1. Al2GaInP4 (I-42m), (100) slab, 13.9 Å thin film: GGA-PBEsol E_surf 1.2 J/m2
2. Ag3ZnIn3 (P63/mmc), (0001) surface, 8.9 Å film: GGA-PBEsol E_surf 0.8 J/m2